Computed values

| compound | space group | functional | highest longitudinal-optic (LO) polar mode frequency [cm-1] |
|---|---|---|---|
| tetragonal magnesium boronitride | P4/mmm, No. 123 | DFT-r2SCAN | 1835 |
| rhombohedral MgIn2SnO6 | R3, No. 146 | DFT-r2SCAN | 659 |
| tetragonal copper aluminium ditelluride | I-42d, No. 122 | r2SCAN and r2SCAN+rVV10 | 334 |
| monoclinic WO(P2O7) | C2/m, No. 12 | r2SCAN and r2SCAN+rVV10 | 1373 |
| P2-sodium cobalt oxide | P6_3/mmc, No. 194 | r2SCAN+U | 680 |
| monoclinic Sr5CaO6 | C2/m, No. 12 | DFT-r2SCAN | 488 |
| CdC4N2H4Cl2 | C2/m | r2SCAN and r2SCAN+rVV10 | 3193 |
| cubic Lu2Ru2O7 | Fd-3m, No. 227 | PBEsol+U | 701 |
| rhombohedral La2SeF4 | R-3m, No. 166 | DFT-r2SCAN | 426 |
| defect chalcopyrite zinc aluminum selenide | - | DFT-r2SCAN | 399 |
| Cs2NaCrF6 | R-3m | r2SCAN+U and HSE06 | 572 |
| double perovskite Ba2NiMoO6 | Fm-3m, No. 225 | PBEsol+U | 705 |
| monoclinic potassium trifluorochromate(II) | - | r2SCAN+U and HSE06 | 593 |
| monoclinic Sr2CaMgSe4 | P2/m, No. 10 | r2SCAN and r2SCAN+rVV10 | 272 |
| NiGaCr4S8 | F-43m | r2SCAN and PBEsol+U | 397 |
| CaZnOSe | P63mc | DFT-r2SCAN | 605 |
| triclinic CaGe2O5 | - | DFT-r2SCAN | 854 |
| triclinic GaSe2 | P-1, No. 2 | r2SCAN and r2SCAN+rVV10 | 308 |
| BaCaSi | Pnma | DFT-r2SCAN | 254 |
| Cu3Ta7O19 | P63/m | DFT-r2SCAN | 997 |
| tugtupite (Na4BeAlSi4O12Cl) | - | DFT-r2SCAN | 1135 |
| rhombohedral KNiP3O9 | R3, No. 146 | r2SCAN+U and HSE06 | 1322 |
| monoclinic CsDyMo2O8 | P2/c, No. 13 | DFT-r2SCAN | 966 |
| orthorhombic Sn3GeO8 | Immm, No. 71 | DFT-r2SCAN | 790 |
| TlI3 | Pnma | r2SCAN and r2SCAN+rVV10 | 163 |
| triclinic Zn2MnTaO6 | P1, No. 1 | r2SCAN+U and HSE06 | 800 |
| monoclinic calcium dioxide | C2/c, No. 15 | DFT-r2SCAN | 500 |
| Cu2ZnSiTe2S2 | Fmm2 | DFT-r2SCAN | 444 |
| orthorhombic Rb2Pd3Se4 | Fddd, No. 70 | r2SCAN and r2SCAN+rVV10 | 253 |
| tetragonal NaMgAs | P4/nmm, No. 129 | DFT-r2SCAN | 320 |
| half-Heusler VRuSb | F-43m | DFT-r2SCAN | 305 |
| K2CdSb(SH)S3 | P-1 | r2SCAN and r2SCAN+rVV10 | 2617 |